DFT results

HISS predicts that interstitial H near the interfaces of the HfO2/SiO2/Si(001) structure (4.8 Å into the amorphous HfO2 from interface 2, the first interface of SiO2 with HfO2, bonded to 1 O at charge +1, bonded to 3 Hf at charge -1, Fermi level at the VBM of Si, against H2 molecules) (remark: one site in one model; not checked against measurements) has a formation energy (charge +1) of 0.13 eV and a formation energy (charge -1) of 0.83 eV.

r2SCAN+rVV10 predicts that a short-circuited metal-insulator-metal stack (metal: Pt(111), insulator: wurtzite Al0.67Sc0.33N(0001)) (8 cation planes thick, ordered alloy with zigzag chains of the rarer cation, fcc Pt strained to fit the film, abrupt single-domain model, polarized from bottom to top, with one added H atom in the layer of cation plane 2 from the bottom, one per 55 Å², neutral cell, planes counted from the interface that the polarization points away from) (remark: not checked against measurements) has a density of states at the Fermi level in cation plane 1 of 0.020 per eV per cation, a density of states at the Fermi level in cation plane 2 of 0.0034 per eV per cation, a density of states at the Fermi level in cation plane 3 of 0.00032 per eV per cation, a density of states at the Fermi level in cation plane 4 of 8.9e-05 per eV per cation, a density of states at the Fermi level in cation plane 5 of 0.00029 per eV per cation and a density of states at the Fermi level in cation plane 6 of 0.00066 per eV per cation.

DFT (PBEsol) gives diffusion of the pair of substitutional S and a vacancy on Si sites along the Σ5 (210)[001] symmetric tilt grain boundary in fluorite NiSi2 (remark: not checked against measurements) a segregation energy from the same defect in bulk NiSi2 (negative if bound) of -0.88 eV.

HSE06 on r2SCAN geometries gives an extra Co atom in amorphous Si4O5N2 (charge 0, mean over cells' lowest sites) (remark: not checked against measurements; a learned potential made the glass; charge or spin leaves the guest in some cells; an electronic state is unsure) a solution energy (against a free Co atom) of -1.94 eV.

r2SCAN ΔSCF on HSE06 geometries gives a Si atom (bonded to 3 O at 1.63 to 1.64 Å and 1 Si at 2.33 Å; 1.3 Å from the defect's centre; 5.2 Å into the amorphous SiO2 from the interface) at an O vacancy (charge 0; 5.8 Å into the amorphous SiO2 from the interface) in a stack of orthorhombic Hf0.5Zr0.5O2(100) film on an amorphous SiO2 substrate (remark: atoms' shifts narrowly missed their lab check; one small model of the interface; the alloy is an ordered stand-in; the frozen core made Si's shifts 12% too large in test molecules) a core-level Si 2p binding-energy shift (relative to the mean line inside the amorphous SiO2 without the defect) of -0.85 eV.

r2SCAN+rVV10//rev-vdW-DF2 gives CH3CH2CHC(a) → CH3CHCHC(a) + H(a) on the Al-terminated (10-11) face of Ni2Al3 (remark: the same calculation in rev-vdW-DF2 missed its lab check) an activation barrier from the adsorbed reactant of 1.05 eV.

PBEsol on HSE06 geometries predicts that the point defect Fe_Al in w-AlN (charge -1, spin 2, about Cs symmetry, nucleus: Al with 4 N at 1.84 to 1.91 Å, 3.13 Å from the atom with the most spin, mean of 2 alike) (remark: not a gapped ground state in this method) has a quadrupole coupling eQVzz/h of ²⁷Al of -4.38 MHz and a net spin on the atom (in its Voronoi cell) of 0.012 electrons.

r2SCAN with HSE06 band edges predicts that interstitial Mg in InAl3P4 in P-43m (an ordered alloy) (remark: a lower state may be missing; the host's gap may be too narrow; the guest may have taken a host atom's site) has a transition level above valence band (+2/0) of 2.15 eV and a transition level below conduction band (+2/0) of 0.26 eV.

ωB97M-V/SMD//B3LYP-D4 predicts that the first transition state in the aqueous cleavage of the Si-N bond of Si(NH2)3-N(SiH3)2 (a cluster model of silicon nitride) by H2O2 (keeping its O-O bond) (3 further explicit waters, etchant at 1 mol/L, associative path; at this point: Si-O forms) has a Si-N Wiberg bond order (bond to the leaving group) of 0.75, an intrinsic atomic orbital charge on the central Si of 1.73 e, an intrinsic atomic orbital charge on the leaving N of -1.32 e and a Si-O Wiberg bond order (forming bond) of 0.14.

hybrid DFT (HSE06) predicts that the point defect Pd_Y in YAG (Al5Y3O12) (remark: this charge state isn't settled) has a distance from the Pd atom to its nearest neighbour, O (charge +3) of 1.95 Å and a displacement of the Pd atom from the lattice site (charge +3) of 0.53 Å.

DD-PBE0 predicts that interstitial O in amorphous Ga-Zn oxide (Ga:Zn = 1:2) (at a site where it rests at charge 0 as a peroxide ion, with O bonded to Ga at 1.97 Å, Zn at 2.29 Å, and O bonded to Zn at 2.05 Å, Ga at 2.11 Å, Zn at 2.21 Å) (remark: a learned potential made the glass; not checked against measurements, and a related check on crystals missed; a single hole may be bound too weakly; one site in one model) has a transition level below conduction band (0/-1) of 1.00 eV, a transition level below conduction band (-1/-2) of 2.29 eV, a transition level above valence band (0/-1) of 3.01 eV and a transition level above valence band (-1/-2) of 1.72 eV.

r2SCAN+rVV10 gives the band of the rock of CH3 bonded to N (mixed with the rock of CH3 bonded to C; rock of CH2 bonded to C and N; the higher in wavenumber of 2 such; 3 modes per cell) at the reacting site after the step N-H* + Hf(NEtMe)4 → N-Hf(NEtMe)3* + HNEtMe on dimerized Si(100)-(2×1) slab with one Si–NH2 and one Si–H bond per dimer (all Si–NH2 on the same side of the row) (1.2 nm² cell) (remark: the product may have lower forms) a share of the named motion in the band of 32 %.

r2SCAN+rVV10//rev-vdW-DF2 predicts that the reaction CH3CH2I* → CH3CHI* + H* on Ru(0001) precovered with 5.9 CH3 per nm² (1.02 nm² cell) (remark: the same calculation in rev-vdW-DF2 missed its lab check on clean surfaces' barriers; an adsorbed state may be short-lived; the barrier may be too high, as the path starts above the reactants' lowest state) has a reverse activation barrier from the separately adsorbed products of 0.72 eV.

PBEsol at r2SCAN's lattice gives the (Si_Zr–V_O) defect complex in monoclinic ZrO2 in P21/c (charge +2, at a 4-fold site of O and a 3-fold site of O, C1 symmetry, local vibrational mode: the highest of 2, mainly a stretch of O-Si) (remark: its lab check passed, but had no case like this; may lie within the host's longitudinal optical band) a harmonic wavenumber of 816 cm-1.

r2SCAN on r2SCAN+rVV10 geometries predicts that a surface Si atom (bonded to 3 N, and to O of the adsorbate; 0.2 Å below the adsorbate-free surface's top heavy atom) beside reacted Mo(CO)6 (split into C5MoO5 (on N and Si) and CO (on N and Si)) on adsorbate-free β-Si3N4(0001) (coverage 0.67 per nm²) (remark: the surface is metastable, as it has a lower form; other products may be lower) has a Bader charge of Si (ground state) of 3.10 e and a Bader charge of Si (with the core hole, counting its charge) of 3.07 e.

transition-state theory on RPBE with r2SCAN+rVV10's prefactor predicts that a single Bi adatom on the Zn(0001) surface (remark: the same calculation in r2SCAN+rVV10 missed its lab check on barriers; only a scale, as the barrier is under 3 kT) has a rate per path of hopping in the easiest direction (250 °C) of 1.4e+11 s⁻¹ and a rate per path of hopping in the easiest direction (400 °C) of 2.3e+11 s⁻¹.